OH-terminated amorphous SiO$_{2}$ (4.1 OH nm⁻²), TiCl4 adsorbed on a full inhibitor layer of bis(dimethylamino)dimethylsilane (bound by SiMe2(NMe2)2 + H* → SiC4H12N* + C2H7N; 2.1 per nm²), surface cell area 1.45 nm²; HSE06-D3(BJ)//r²SCAN+rVV10 (remark: not checked against measurements; one patch of a glass that a learned potential made; the slab has a lower form); molecular adsorption energy (negative if bound): -0.65 eV